First-principles data

DFT-PBEsol gives tetragonal Cs2H5In [P4/mmm] a calculated smallest direct gap of 1.937 eV.

SCAN0 predicts that orthorhombic Li2SnTe3 [Imm2] has a calculated smallest direct gap of 2.093 eV.

HSE06+D3 gives C6H16O4P2 [P-1] a calculated smallest direct gap of 5.470 eV.

DFT (r2SCAN) gives TlSeS [P21/c] a calculated smallest direct gap of 1.186 eV.

HSE06+D3(BJ) gives C8H4Cl2N2 [C2/c] (at 8 GPa) a calculated smallest direct gap of 3.071 eV.

hybrid DFT (HSE06) predicts that Al8P5Bi3 [Amm2] has a calculated smallest direct gap of 0.901 eV, a hole mass (harmonic mean over directions) of 0.283 m_e, a shear modulus (Hill average) of 39.05 GPa, a Young's modulus (Hill average) of 98.72 GPa, a Poisson's ratio (Hill average) of 0.264 and a longitudinal speed of sound in a polycrystal of 5.336 km/s.

HSE06+D3 gives monoclinic LiOTl [C2/m] a calculated smallest direct gap of 1.137 eV and an energy relative to the Pmmn structure of 73.12 meV/atom.

hybrid DFT (HSE06) gives monoclinic Nb2O6Pb [C2/c] a calculated smallest direct gap of 4.004 eV.

evGW0@r²SCAN predicts that cubic BaBiNaO6Ti [F-43m] (under biaxial strain of -0.5% in the (001) plane) has a calculated smallest direct gap of 2.889 eV.

B3PW91 gives orthorhombic perovskite potassium niobium oxide a calculated smallest direct gap of 4.538 eV.

Measurements on unstrained SnO (P4/nmm) find a smallest direct gap of 2.27 eV. DSH gives orthorhombic stannous oxide [Pca2_1] ([100] axis strained by +3%, remaining dimensions unchanged) a calculated smallest direct gap of 2.763 eV and a median energy of the optical transitions of 5.413 eV.

DFT (r2SCAN) predicts that rhombohedral Cd2STe3Zn2 [R3m] has a calculated smallest direct gap of 0.498 eV.